First-principles data

crystal, case, functional, remark, quadrupole coupling C_Q of ⁶⁷Zn [MHz], field-gradient asymmetry η
amorphous indium-zinc oxide (1:5 In:Zn), "Zn atom (bonded to 4 O at 1.93 to 2.09 Å), undefected host, quenched structure no. 6", r2SCAN meta-GGA, such values missed their lab check; a learned potential made the glass, -16.9, 0.48